DFT results

| Formula | Symmetry | Case | Theory | Remark | Result |
|---|---|---|---|---|---|
| anatase TiO2 | - | vanadium substitutional on titanium, spin-polarized, total moment 1 μB at charge state +2 and 0 μB at charge state +1 | r²SCAN | the same atoms are lower as another defect; one charge would lose its carrier to a band; from an extrapolated curve; such barriers missed their lab check, and real ones can be far lower | activation barrier for capture of an electron at charge +2, Marcus model 0.72 eV |
| monoclinic ZrO2 | P2_1/c, #14 | interstitial nitrogen, spin-polarized, total moment 0 μB at charge state -1 and 1 μB at charge state -2 | HISS | a lower electronic state was found; one charge is never the lowest (negative U); one vibration describes it poorly; the carrier changes its orbital on the way; the host also self-traps holes; from an extrapolated curve; such barriers missed their lab check, and real ones can be far lower | hole capture barrier from Marcus theory (initial charge state -2) 0.18 eV |
| zinc-blende InP | F-43m | Ta on In's site, net spin 0 μB at charge +2 and 1 μB at charge +1 | HSE | such barriers missed their lab check, and real ones can be far lower | activation barrier for capture of an electron at charge +2, Marcus model 0.71 eV; classical barrier to hole trapping by the defect in charge state +1, from configuration-coordinate curves 0.27 eV; hole capture barrier from Marcus theory (initial charge state +1) 0.26 eV |
| monoclinic HfO2 | P2_1/c, #14 | complex formed by a lanthanum substitutional on hafnium and interstitial copper, spin-polarized, total moment 1 μB at charge state +1 and 0 μB at charge state 0 | r²SCAN | one vibration describes it poorly; the host also self-traps holes; such barriers missed their lab check, and real ones can be far lower | hole capture barrier from Marcus theory (initial charge state 0) 0.03 eV |
| β-Si3N4 | - | complex formed by interstitial oxygen and interstitial oxygen, overall spin moment 0 μB when the defect charge is 0, 1 μB when it is -1, metastable arrangement when it is 0 | HISS | such barriers missed their lab check, and real ones can be far lower | activation barrier for capture of an electron at charge 0, Marcus model 2.04 eV; hole capture barrier from Marcus theory (initial charge state -1) 0.11 eV |
| wurtzite AlN | P63mc | Cr on Al's site, net spin 2 μB at charge +1 and 3 μB at charge 0 | DD-r²SCAN | such barriers missed their lab check, and real ones can be far lower | activation barrier for capture of an electron at charge +1, Marcus model 2.31 eV; classical barrier to hole trapping by the defect in charge state 0, from configuration-coordinate curves 1.19 eV; hole capture barrier from Marcus theory (initial charge state 0) 0.87 eV |
| corundum (Al2O3) | - | cobalt substitutional on aluminum, overall spin moment 0 μB when the defect charge is 0, 1 μB when it is -1, metastable arrangement when it is -1 | HSE | a lower electronic state was found; a real capture probably passes through an excited state; such barriers missed their lab check, and real ones can be far lower | activation barrier for capture of an electron at charge 0, Marcus model 1.27 eV; classical barrier to hole trapping by the defect in charge state -1, from configuration-coordinate curves 1.22 eV; hole capture barrier from Marcus theory (initial charge state -1) 1.02 eV |
| 4H-SiC | - | complex formed by a sulfur substitutional on carbon and the carbon self-interstitial, C_h site, net magnetic moment 1 μB at q = +1 and 0 μB at q = 0, not the lowest-energy form but a metastable one at q = 0 | HISS | other motions may carry the capture; such barriers missed their lab check, and real ones can be far lower | activation barrier for capture of an electron at charge +1, Marcus model 0.41 eV |
| diamond cubic Si | - | complex formed by an arsenic substitutional and an arsenic substitutional, spin-polarized, total moment 0 μB at charge state +2 and 1 μB at charge state +1 | HSE | the pair isn't bound at some charges; such barriers missed their lab check, and real ones can be far lower | activation barrier for capture of an electron at charge +2, Marcus model 0.20 eV; classical barrier to hole trapping by the defect in charge state +1, from configuration-coordinate curves 0.12 eV; hole capture barrier from Marcus theory (initial charge state +1) 0.17 eV |